DFT results

Compound & Symmetry & Case & Functional & Remark & Lattice thermal conductivity reduction at 300 K [%] & Excess thermal resistivity at 300 K [m K/kW] \\
\hline
diamond (C) & - & boron interstitial defect (B(i)), neutral charge state, 1 unpaired electron, defect concentration 1 × 10²⁰ cm⁻³ & r2SCAN + T-matrix and Boltzmann transport & this method missed its lab check; leaves out scattering by the defect's spin or reorientation & 72 & 1.1 \\
zinc-blende SiC & - & lead-on-carbon substitution (Pb(C)), neutral defects at 1e20 cm⁻³ & r2SCAN + T-matrix and Boltzmann transport & this method missed its lab check & 70 & 4.7 \\
ZnInGaO4 & R3m & chromium-on-zinc substitution (Cr(Zn)), ordered structure, charge state +2, 2 unpaired electrons, phonon-carrier scattering neglected, defect concentration 1×10²⁰ cm⁻³, directionally averaged & r2SCAN + T-matrix and Boltzmann transport & this method missed its lab check on dopants that give free carriers; the defect's scattering is probably a little low; leaves out scattering by the defect's spin or reorientation; the real, disordered material conducts heat much less well; probably a little high, from the phonon mesh & 15 & 7.2 \\
2H-AlN & - & chlorine-on-nitrogen substitution (Cl(N)), neutral, Cl relaxed off-center, defect concentration 1 × 10²⁰ cm⁻³, directionally averaged & HSE06 (partly with r2SCAN force constants) + T-matrix and Boltzmann transport & the same calculation in r2SCAN missed its lab check; the change in the bonds probably reaches beyond the atoms calculated & 73 & 8.1 \\
corundum (Al2O3) & - & gadolinium-on-aluminum substitution (Gd(Al)), defect charge q = 0, n_def = 1 × 10^20 cm^-3, orientation-averaged & HSE06 (partly with r2SCAN force constants) + T-matrix and Boltzmann transport & the same calculation in r2SCAN missed its lab check; may not be converged in the phonon mesh & 35 & 14 \\
MgO & Fm-3m & boron-on-magnesium substitution (B(Mg)), defect charge -1, B in a relaxed off-site position, scattering by free carriers excluded, 1e20 defects per cm³ & r2SCAN + T-matrix and Boltzmann transport & this method missed its lab check on dopants that give free carriers; the defect's scattering is probably a little low & 33 & 9.0 \\
zinc-blende GaAs & - & phosphorus-on-arsenic substitution (P(As)), neutral defects at 1e20 cm⁻³ & PBEsol (partly with r2SCAN force constants) + T-matrix and Boltzmann transport & the same calculation in r2SCAN missed its lab check & 10 & 3.2 \\
cubic InP & F-43m & antimony-on-indium substitution (Sb(In)), defect charge +1, spin moment 1 μ_B, 1×10²⁰ defects per cm³, phonon-electron scattering not included & HSE06 (partly with r2SCAN force constants) + T-matrix and Boltzmann transport & the same calculation in r2SCAN missed its lab check on dopants that give free carriers; the defect's scattering is probably a little low; leaves out scattering by the defect's spin or reorientation; from a small supercell, whose images affect the defect strongly & 69 & 31 \\